Calculated properties

crystal  case  method  remark  energy change on moving the solute from a substitutional site in bulk Ir to the most stable segregation site [eV]
Ru at the Σ9 (221)[1-10] symmetric tilt grain boundary in fcc Ir  one solute atom per 0.89 nm²  r2SCAN meta-GGA  this method missed its lab check  -0.06